Computed values

Calculations on Y4Co4InGa (space group C2) with DFT (LDA) (remark: doubtful: it includes the strain energy of another functional's geometry) yield an enthalpy of mixing ΔH$_{mix}$ from the C2/c end members Y$_2$Co$_2$Ga and Y$_2$Co$_2$In of -4.024 meV/atom.